rev-vdW-DF2 run on the reaction ZrBr4* + AlCl3* → AlBrCl3* + ZrBr3* on Al-terminated D023-ZrAl3(110) (remark: a lower path, on which other bonds change too, may exist; a reactant or product has no intact minimum) finished: transition-state Zr–Br bond length for the bond being broken = 5.12 Å, forming Br-Al bond distance at the TS = 2.92 Å, ν_imag of the transition state (magnitude, slab frozen) = 64 1/cm, q_Bader(ads) at the TS = -2.20 e, zero-point energy correction to the forward activation energy = -0.01 eV